Formula; Symmetry; Theory; Atomic volume [A^3/atom]
tetragonal NbMo4Pt2Cu; P-4m2; r2SCAN+SOC; 15
tetragonal Ca2ZnNSb; P4/mmm; optB86b-vdW; 20